Simulation summary

Within GGA-PBE, CaGa₃ (No. 221) (compare: mixture) is found to have an equilibrium volume V0 (GGA-PBE) of 20.51 Å³ per atom and a GGA-PBE formation energy E_form of -0.309 eV atom⁻¹.